DFT results

Calculations on CdZnSeS (R3m, No. 160) with r2SCAN meta-GGA yield a volume of 23.9 Å3/atom.
Calculations on SrGeO4H2 (I-42d, No. 122) with r2SCAN meta-GGA yield an E_form of -1.97 eV/atom.
With r2SCAN meta-GGA, we obtain for the (1 0 3) facet of LaPd2Al2 (P4/nmm, No. 129) a surface energy of 1.22 J/m².
With r2SCAN meta-GGA, we obtain for BaMg3GeN4 (P-1, No. 2) a total magnetic moment per atom of 0.00 μ_B/atom.
With PBEsol, from the optical spectrum, we obtain for LaNbSi3 (P63/mmc, No. 194) (wavelength: 633, thickness: 10) an ωp,intra of 3.06 eV.
With r2SCAN meta-GGA, we obtain for BaNd2O4 (Pnma, No. 62) (remark: 4f moments left out) a total magnetic moment per atom of 0.00 μ_B/atom.
Calculations on BaCu2SnSe4 (Ama2, No. 40) with HSE06 hybrid DFT yield a κL along the highest-κL direction (BTE, HSE06, 300 K) of 1.30 W m-1 K-1.
Calculations on Ba2Zr7O16 (R-3, No. 148) with an optimally tuned hybrid (PBE-based, with a spin-orbit correction) yield a calculated lowest direct band gap minus fundamental band gap from the optimally tuned hybrid of 0.22 eV.
With r2SCAN meta-GGA, we obtain for rock-salt ThN (Fm-3m, No. 225) an E_form of -1.73 eV/atom. When it is measured, the formation enthalpy is -391.2 kJ/mol (298 K).
With r²SCAN+rVV10, we obtain for the (0 1 0) facet of Rb3AuSn4 (Pmmn, No. 59) a surface energy of 0.30 J/m².
Calculations on Y2GaTe (Cmcm, No. 63) with r2SCAN meta-GGA yield a maximum on-site magnetic moment of 0.04 μB, a μ_0M_s of 0.02 T and an absolute DOS spin polarization at EF of 8 %.
Calculations on LiCrSi2O6 pyroxene (C2/c, No. 15) with r²SCAN+U yield a modulus of rigidity of 79 GPa and a modulus of elasticity of 198 GPa.
With Meep, on r²SCAN with the gap of HSE06, we obtain for InAl2N3 (Cmc21) a WGP ER (λ = 193 nm) of 25.6 dB and a pass-axis transmittance of the wire grid at 193 nm of 25 %.
With r²SCAN+rVV10, we obtain for the (2 1 0) facet of Zr3In (P4/mmm, No. 123) a vacuum work function of 3.75 eV.
With HSE06 hybrid DFT, we obtain for K2SrMgSb2 (Pmc21, No. 26) a calculated lowest direct bandgap of 1.30 eV.
With HSE06 hybrid DFT, we obtain for Ba2GeTe4 (P21/m, No. 11) a calculated lowest direct bandgap of 1.30 eV, a mass density of 5.25 g/cc and an energy relative to the most stable decomposition products of 27 meV per atom.
Calculations on KNbO3 (Amm2, No. 38) with r2SCAN meta-GGA yield a total magnetic moment per atom of 0.00 μ_B/atom.
With r²SCAN+U, we obtain for K2NaVOF5 (I4mm) an E_form of -3.06 eV/atom.
Calculations on Na2HgSnS4 (I-4) with HSEsol, of the electrons alone, at long wavelengths yield an optical anisotropy Δn of 0.060 and an optical refractive index of 2.106.
Calculations on the (1 0 1) facet of BiInTe (Pnma, No. 62) with r²SCAN+rVV10 yield a surface energy of 0.51 J/m².
With DD-r²SCANH with spin-orbit coupling, we obtain for Ti3GeO8 (Cmmm, No. 65) a difference between the lowest direct and fundamental band gaps (E_dir − Eg) in DD-r2SCANH of 0.00 eV.
With r2SCAN meta-GGA, we obtain for Co2HfAl (Fm-3m) a chroma of 4, a color coordinate L* of 72, a CIELAB red–green component of 2, a CIE b* of -3, a minimum ħω_p over polarizations of 1.28 eV and a ratio of the second-largest to the largest principal plasma energy of 1.
With r²SCAN+rVV10 with independent particles and HSE06's gap, at long wavelengths, we obtain for chalcopyrite CuGaTe2 (I-42d) a Δn(ω→0) in the IPA of 0.015 and a static refractive index in the independent-particle approximation of 3.19. In the lab, it shows a refractive index of 2.83 (at 2480 nm).
Calculations on the (10-11) facet of SrCo2In9 (P6/mmm, No. 191) (no spin) with GGA-PBEsol yield a surface energy of 0.80 J/m².